Formula  Symmetry  Case  Functional  Remark  net magnetization [Bohr magnetons per atom]
Co2Ge (dicobalt germanide)  Pnma  (100) surface plane, 9.9 Å thin film  PBEsol  -  0.54
W-Rh-Co compound WRh2Co  -  thin (100)-oriented layer, thickness ≈ 8 Å, indexed as {0001} in the underlying hexagonal cell  HSE06  -  0.35
MoFeO4Cl  P4/nmm  ultrathin sheet, 2 layers thick  TASK  not the ground state  0.71
LaMnRuP2 (lanthanum manganese ruthenium phosphide)  I-4m2  (100) surface plane, 8.0 Å thin film  r²SCAN  -  0.54
Cs2LiDyBr6 (cesium lithium dysprosium bromide)  P4/mmm  -  r²SCAN  -  0.50
Pt-Ni compound Pt4Ni5  -  thin (100)-oriented layer, approx. thickness: 8 Å, orientation: {110} (parent cubic basis)  optPBE-vdW  -  0.53
SmOBr  P4/nmm  -  PBEsol  -  1.67
Cs2PuO2Cl4 (dicesium plutonyl tetrachloride)  C2/m  -  r²SCAN  -  0.22
CoMnS3 (cobalt manganese sulfide)  P21/m  (010) surface plane, 8.2 Å thin film  LDA  doubtful  0.16
NaRuBi2O6 (sodium ruthenium bismuth oxide)  P21/c  (001) surface plane, 4.0 Å thin film  HSE06  not the ground state  0.30
BaCrS2 (barium chromium sulfide)  P4/nmm  (001) surface plane, 9.0 Å thin film  PBEsol  -  0.98
Ni-Cu compound Ni2Cu3  C2/m  -  HSE06  -  0.33
BaSr2RhO5 (barium strontium rhodium oxide)  Immm  -  rVV10+SOC  -  0.00
Rh-Co-Ni compound RhCo2Ni  P4mm  (110) surface plane, 7.2 Å thin film  r²SCAN  -  1.45
AgCrP2S6  P2/c  -  HSE06  not the ground state  0.30
Mn-Fe-Co compound MnFe5Co2  Cmm2  -  HSE06  -  2.65